First-principles data

When bare θ-TaN(0001), ending in Ta is calculated with RPBE ΔSCF on r2SCAN+rVV10 geometries (remark: its lab check passed, but had no case like this; its calibration, in a metal, may not carry over), the bulk Ta 4f7/2 BE (interior line, vs. E_F, calibrated to one measured peak) is 23.37 eV.